Calculated properties

CePd2GeSi [I4mm]; r2SCAN; principal component of the electric field gradient at the palladium site 1.66 ×10²¹ V/m²; (Vxx − Vyy)/Vzz at the Pd site 0.15; magnitude of the Pd quadrupole coupling constant 26.5 MHz; highest-frequency Pd NQR line 7.90 MHz; principal component of the electric field gradient at the germanium site 3.94 ×10²¹ V/m²; (Vxx − Vyy)/Vzz at the Ge site 0.00
La-Pt-Ga compound LaPtGa4 [Cmcm]; r2SCAN; principal component of the electric field gradient at the lanthanum site 6.89 ×10²¹ V/m²; (Vxx − Vyy)/Vzz at the La site 0.14; magnitude of the La quadrupole coupling constant 34.3 MHz; highest-frequency La NQR line 7.34 MHz